| compound | symmetry | theory | result |
|---|---|---|---|
| Cs2InSbI6 | R-3 | r2SCAN+rVV10 | minimum antimony–iodine bond distance d$_{min}$ 3.02 Å; minimum indium–iodine bond distance d$_{min}$ 3.14 Å; minimum cesium–iodine bond distance d$_{min}$ 4.04 Å |
| Ca$_{2}$HfPt$_{7}$P$_{3}$ (calcium hafnium platinum phosphide) | I-4m2 | r2SCAN | minimum platinum–phosphorus bond distance d$_{min}$ 2.29 Å; minimum hafnium–platinum bond distance d$_{min}$ 2.83 Å; shortest Pt–Pt bond length 2.83 Å; minimum calcium–phosphorus bond distance d$_{min}$ 3.02 Å |
| Nb$_{2}$PdAl$_{3}$ intermetallic | P6$_{3}$/mmc | r2SCAN | minimum palladium–aluminum bond distance d$_{min}$ 2.52 Å; shortest Nb–Nb bond length 2.83 Å |
| Na2BiNi2O6 | C2/m | r2SCAN+U | minimum nickel–oxygen bond distance d$_{min}$ 1.98 Å; minimum bismuth–oxygen bond distance d$_{min}$ 2.11 Å; minimum sodium–oxygen bond distance d$_{min}$ 2.30 Å |